Simulation summary

Within revTPSS, Pd5Ni2Si2Ge2 (space group P3m1) is found to have a density of states within about 0.4 eV of the Fermi level of 0.370 states/eV per atom.